## TaFeSr₂O₆ [Fm3̄m], neutral H interstitial (Hᵢ), 30-site supercell
r2SCAN results
remark: not the ground state
largest shift of a host atom: 0.195 Å

## Al₂VCl₈ [C2/c], neutral native vanadium interstitial, 44-site supercell
r²SCAN+D3(BJ) results
largest shift of a host atom: 0.889 Å

## Ba2La4Sb3O2 [I4/mmm], neutral B interstitial, 33-atom cell
r2SCAN results
largest shift of a host atom: 0.083 Å

## Al₃In₃Y₂N₈ [P4̄], neutral O interstitial (Oᵢ), 32-site supercell
r2SCAN results
largest shift of a host atom: 0.851 Å

## PtHf₃Se₈ [P3̄m1], neutral native Hf interstitial (Hfᵢ), 36-site supercell
r²SCAN+D3(BJ) results
largest shift of a host atom: 0.079 Å

## Ca2FeSbO6 [P21/c], neutral He interstitial, 40-atom cell
HSE06 results
remark: not the ground state
largest shift of a host atom: 0.267 Å

## Mg2ZnN2 [C2/m], neutral Cu interstitial, 40-atom cell
r2SCAN results
largest shift of a host atom: 0.177 Å

## Ti2AlSn [P4/mmm], neutral Xe interstitial, 32-atom cell
r2SCAN results
largest shift of a host atom: 1.312 Å

## W₃NbS₃Se₅ [Pm], neutral native Nb interstitial (Nbᵢ), 24-site supercell
r²SCAN+rVV10 results
remark: doubtful: the cells may differ in a second way, such as a distortion that only some of them made, so their differences needn't come from the stated change
largest shift of a host atom: 0.959 Å

## Al₈Ir₄V₃ [Pm3̄m], neutral native Al interstitial (Alᵢ), 30-site supercell
r2SCAN results
largest shift of a host atom: 0.145 Å

## Ga₃ZnZr₂ [R3̄m], neutral O interstitial (Oᵢ), 24-site supercell
r2SCAN results
largest shift of a host atom: 0.358 Å

## CuNaS [P6₃/mmc], neutral O interstitial (Oᵢ), 24-site supercell
HSE06 results
largest shift of a host atom: 0.235 Å

## CdSrCs₂Cl₆ [Fm3̄m], neutral native Sr interstitial (Srᵢ), 30-site supercell
r2SCAN results
largest shift of a host atom: 1.020 Å

## TiKCs₂F₆ [Fm3̄m], neutral Cu interstitial (Cuᵢ), 30-site supercell
PBEsol results
largest shift of a host atom: 2.312 Å

## Pd2OCl2 [I41/amd], neutral Pd vacancy, 30-atom cell
r2SCAN results
largest shift of a host atom: 0.306 Å

## GaY₃Si₃ [Imm2], neutral missing Si atom (v(Si)) (9-fold site), 35-site supercell
r2SCAN results
largest shift of a host atom: 0.169 Å